First-principles data

Within HSE06 on r2SCAN geometries, an O atom (neighbours Ga at 1.85 Å (which has 4 O), In at 2.13 Å (6 O), In at 2.25 Å (5 O); 2.73 Å from the defect) at an O vacancy (charge +1; the missing O was bonded to 3 In; nearest metals In at 1.8 Å, In at 2.3 Å, In at 2.4 Å, Ga at 2.9 Å and Ga at 3.5 Å) in amorphous phase of InGaZnO4 (3 K/ps quench) (remark: a learned potential made the glass; it may ionize in a larger cell; this form is never the stable one in HSE06) is found to have a net s spin on the atom (in its PAW sphere) of 0.009 electrons and a net p spin on the atom (in its PAW sphere) of 0.049 electrons.